r2SCAN meta-GGA predicts that monoclinic Rb2Ge2S5(010) surface (C2/c) has a surface formation energy of 0.14 J/m^2. r2SCAN meta-GGA predicts that YMn2O6 (P-31m) has a calculated density of 4.87 g/cm3, a formation energy with respect to competing phases of 59 meV atom⁻¹, a cohesive energy of 5.48 eV atom⁻¹ and an electronic DOS g(EF) of 0.64 per eV per atom. phonons at Γ and the response to a field (r2SCAN+rVV10) predicts that tetragonal Bi2CdO2Se2 (P42/nmc) has an effective polar phonon energy of 27 meV. r2SCAN+rVV10 gives WTe3O12 (P-1) a cell volume per atom of 11.5 Å³ per atom. r2SCAN meta-GGA gives Nd3S4 (I4/mmm) a formation energy of -2.31 eV atom⁻¹. Experiment gives Nd3S4 (I-43d) a formation enthalpy of -388 kcal/mol (298 K). HSE06 hybrid DFT gives orthorhombic CuHg2AlTe4 (Pmn21) a magnetic moment per atom of 0.00 μB/atom. r2SCAN+rVV10 predicts that orthorhombic GeBrF (Pnma) has a shear modulus of 12 GPa and a Young's modulus of 28 GPa. HSE06 hybrid DFT gives tetragonal Sr2MgWO6 (I4/m) a high-frequency dielectric constant of 3.85, a lowest zone-center optical phonon frequency of -9 1/cm and a top of the phonon spectrum at Γ with the LO–TO correction applied of 870 1/cm. r2SCAN meta-GGA gives tetragonal Sc5N4 (I4/m) a formation energy of -1.94 eV atom⁻¹. r2SCAN with the gap of HSE06, with independent particles predicts that tetragonal NaTaO3 (P4/mbm) has a maximum principal index of refraction at λ = 633 nm of 2.12. HSE06 hybrid DFT gives trigonal RbPbIO6 (P312) a magnetic moment per atom of 0.00 μB/atom. r2SCAN+rVV10 predicts that KBa4O5 (I4/m) (remark: the magnetic order is undecided) has a magnetic moment per atom of 0.10 μB/atom. r2SCAN meta-GGA predicts that monoclinic Li4Ni3Mn5O16(001) surface (P2/m) has a surface formation energy of 1.15 J/m^2. r2SCAN meta-GGA predicts that the (120) surface of HfO2 (Pbcn) has a surface formation energy of 1.57 J/m^2. r2SCAN meta-GGA predicts that SrMn2As2 (I4/mmm) has a formation energy of -0.92 eV atom⁻¹. r2SCAN meta-GGA gives trigonal Ti3Os2Zn (P-3m1) a cell volume per atom of 14.8 Å³ per atom. strained cells' levels (r2SCAN, without spin-orbit coupling) predicts that tetragonal Ga2GeTe (I-42d) (temperature: 600, bands: hse06, carriers: electrons, doping: 19) has an electron DP constant of 7.8 eV. r2SCAN+rVV10 predicts that orthorhombic Hg2CdTe2S (Cmc21) has a magnetic moment per atom of 0.00 μB/atom. r2SCAN meta-GGA predicts that TbNi2Ir3 (P6/mmm) has a calculated density of 15.13 g/cm3, a formation energy with respect to competing phases of 7 meV atom⁻¹ and an electronic DOS g(EF) of 0.76 per eV per atom. Boltzmann equation in r2SCAN predicts that stannite CuZn2GaSe4 (I-42m) has a coherence fraction κC/(κP + κC) at 300 K from r2SCAN BTE calculations of 1.86 %, a κL,max/κL,min at 300 K (r2SCAN, BTE) of 1.09, a smallest eigenvalue of the κL tensor at 300 K (r2SCAN-BTE) of 9.13 W/(m K), a mean relative phonon linewidth at 300 K (BTE, r2SCAN) of 1.37 % and an orientationally averaged κ_lat at 300 K from r2SCAN of 9.4 W/(m K). OFR2 gives Mo2Fe3Si (R-3m) (remark: the magnetic order is undecided) a largest local moment of 1.79 μ_B, a saturation magnetisation μ_0M_s of 0.00 T, an unsigned degree of spin polarisation at EF of 0.00 % and an energy of the lowest non-ferromagnetic order relative to the ferromagnetic state of -1 meV per magnetic atom. Meep, on r2SCAN+U with the gap of HSE06 gives triclinic Cu3ZnV4O14 (P1) (gap: HSE06, wavelength: 193, period: 100, width: 30, height: 210) a wire-grid polarisation extinction ratio for 193 nm light of 50.7 dB and a transmittance of the wire-grid polariser at a wavelength of 193 nm of 17 %. r2SCAN meta-GGA predicts that trigonal NiRh2Zn3 (P-3m1) has a calculated density of 9.98 g/cm3, a formation energy with respect to competing phases of 0 meV atom⁻¹, a cohesive energy of 3.72 eV atom⁻¹ and an electronic DOS g(EF) of 0.40 per eV per atom. r2SCAN+U gives monoclinic Ba2GdMoO6 (C2/m) a calculated density of 6.83 g/cm3 and a formation energy with respect to competing phases of -18 meV atom⁻¹. r2SCAN meta-GGA gives trigonal SrSi2 (P-3m1) an RMS Fermi velocity vF,rms of 6.82 10⁵ m/s, a ħω_p,a of 3.22 eV, a plasma energy along the b direction of 3.22 eV and a ħω_p,c of 2.46 eV. HSE06 hybrid DFT predicts that triclinic Sr14Nb6O29 (P1) (remark: without LO-TO splitting) has a top zone-centre optical mode of 863 1/cm. Boltzmann equation in r2SCAN predicts that rhombohedral Zn3Al2Se6 (R3) has a coherence fraction κC/(κP + κC) at 300 K from r2SCAN BTE calculations of 1.48 %, a κL,max/κL,min at 300 K (r2SCAN, BTE) of 1.09, a smallest eigenvalue of the κL tensor at 300 K (r2SCAN-BTE) of 6.43 W/(m K), a mean relative phonon linewidth at 300 K (BTE, r2SCAN) of 1.23 % and a directionally averaged lattice thermal conductivity κL at 300 K from the r2SCAN phonon BTE of 6.63 W/(m K). r2SCAN, from the optical spectrum predicts that hexagonal Hf5CuPb3 (P63/mcm) has a Drude plasma frequency of 2.92 eV. r2SCAN, for the best-conducting or the mean polarisation gives Th5CSb3 (P63/mcm) (remark: above a zero of ε1 at 1.91 eV that is too damped to count) an Epl of the lowest plasmon mode (best-conducting or average polarization) of 15.46 eV. r2SCAN+rVV10 predicts that monoclinic Ag2CdGeSeS3 (Cm) has a magnetic moment per atom of 0.00 μB/atom. optB86b-vdW predicts that hexagonal HfBiH (P-6m2) has a magnetic moment per atom of 0.00 μB/atom. r2SCAN meta-GGA predicts that Sm-124 (Ba2SmCu4O8) has a calculated density of 6.56 g/cm3, a formation energy with respect to competing phases of -11 meV atom⁻¹ and an electronic DOS g(EF) of 0.15 per eV per atom.